| Formula | Space group | Case | Theory | Remark | Log10 of the permeability in atoms/(m s) (100 °C) | Log10 of the permeability in atoms/(m s) (400 °C) | Log10 of the permeability in atoms/(m s) (800 °C) |
|---|---|---|---|---|---|---|---|
| tetragonal Al3Ti | I4/mmm | I_i migration, stable site: I in place of Al, Al pushed out, fastest path, close to isotropic, 1 bar partial pressure of I2, dilute, no compound forming | PBEsol + harmonic transition-state theory on rescaled r2SCAN geometries and vibrations | not checked against measurements; the lowest interstitial has a host atom off its site, which may take a high barrier to reach; a lower, broken-up form of the interstitial isn't counted; the small cell strains the saddle, raising its energy; one saddle of the network is mostly a move of host atoms, with an assumed prefactor; a lower path may have been missed; reaching this path from the most stable site may cost more | -74.6 | -33.7 | -14.6 |